DFT results

At the DFT (r2SCAN) level, the neutral N vacancy (site 1 of 2) in Zr$_{3}$W$_{3}$N$_{4}$ [C2, no. 5] (30-atom host supercell, chemical potentials taken from the elemental phases) shows a formation energy of 2.33 eV.
According to r2SCAN+rVV10, neutral Mg on the Cl site (next to 2 Mg and 1 Mn) in a sheet of Mg$_{2}$MnCl$_{6}$ (periodic cell with 27 atoms) (remark: doubtful) has an ionization energy of 4.30 eV.
At the DFT (PBEsol) level, MnRu$_{5}$Al$_{4}$ [P4/mmm, no. 123] shows a bulk modulus of 226 GPa.
According to PBEsol0, B8 barium oxide has a theoretical widest gap near the Fermi level of 4.474 eV and a theoretical gap between filled and empty levels of 4.474 eV. Measurements on BaO (Fm-3m) find a band gap of 3.8 eV.